First-principles data

| Compound | Space group | Case | Functional | Remark | Result |
|---|---|---|---|---|---|
| GeP2 | Pbam | interstitial H | HSE | - | (+/-) CTL above the VBM 1.24 eV; (+/-) CTL below the CBM 0.40 eV |
| Pd3Te2 | Cmcm | dilute Mn solute | r²SCAN | it replaces Pd; with a chemical potential of -0.27 eV for the replaced atom | E_sol relative to the pure solute element -0.43 eV |
| Gd₃ZnAlS₇ | P6₃, No. 173 | (10-10) face, terminated by half a layer of Zn, with S beneath, from the bulk band edges | HSE | - | valence band maximum below the vacuum level 6.4 eV |
| AgTi₄(PO₄)₆ | P-1, No. 2 | (001) face, terminated by Ti (out of TiO₂), with 2 O (out of TiO₂) and O beneath, from the bulk band edges | HSE | - | valence band maximum below the vacuum level 9.4 eV |
| hexagonal La₂O₃ | - | C at the O position (C(O)) | HSE | - | (0/-) CTL above the VBM 3.02 eV; (0/-) CTL below the CBM 2.28 eV; (-/2-) CTL above the VBM 3.64 eV; (-/2-) CTL below the CBM 1.67 eV |
| NiRu₂Ga₃ | Cmmm, No. 65 | (110) face, terminated by half a layer of Ni, with Ga beneath | r²SCAN | - | γ_surf 2.0 J/m2 |
| α-quartz GeO₂ | P3₁21, No. 152 | oxygen divacancy (V(O)–V(O)) | r²SCAN | v_O–v_O(+2) may not be converged | binding energy of the complex (isolated defects minus complex) for V(O) (q = 0) + V(O) (q = +2) → (V(O)–V(O)) (q = +2) 0.54 eV |
| Ta2O5 | C2/m | (100) surface, ending in O over TaO | r²SCAN | - | position of filled surface states above the valence band edge 1.32 eV; average surface stress (f_xx + f_yy)/2 (positive in tension) 4.5 N/m |
| 2H delafossite AgAlO₂ | - | Ag vacancy (V(Ag)), at the chemical potentials of the host's decomposition phases | r2SCAN with HSE06 band edges | - | formation energy in the 0 charge state with the Fermi level at the valence band maximum 2.14 eV; formation energy in the -1 charge state with the Fermi level at the valence band maximum 2.28 eV |
| Cu₂GaAlSe₂S₂ | C2, No. 5 | F at the Se position (F(Se)) | HSE | - | (+/-) CTL above the VBM 1.09 eV; (+/-) CTL below the CBM 1.08 eV |
| gamma-BiB₃O₆ | P2₁/c, No. 14 | interstitial H atom (Hᵢ) | r2SCAN with HSE06 band edges | - | PL band width W(300 K) for hole capture by the -1 state 0.95 eV |
| β-Ga₂O₃ | - | vacancy–In defect pair (V(Ga)–In(Ga)) | r²SCAN | In_Ga–v_Ga can rearrange into a lower defect | (0/-) CTL above the VBM 0.45 eV; (-/2-) CTL above the VBM 1.28 eV |
| LuMoO4Br | P-1 | (010) surface, ending in OBr over LuO | r²SCAN | - | γ_surf 0.4 J/m2 |
| SnSbSe₃ | P2₁/m, No. 11 | - | r2SCAN+rVV10 | - | layer thickness z_max − z_min from atomic coordinates 6.82 Å; layer-to-layer distance in the crystal 9.66 Å; closest atomic contact between neighboring layers 3.67 Å |
| Ta₂O₄.₈₃₃Se₀.₁₆₇ | C2/c, No. 15 | chemically disordered alloy | r²SCAN | - | average tantalum–oxygen nearest-neighbour (NN) separation 2.01 Å; average tantalum–selenium nearest-neighbour (NN) separation 2.44 Å |
| Sr2LaTa3O11 | Immm | - | r²SCAN | - | formation energy per atom -3.4 eV atom⁻¹ |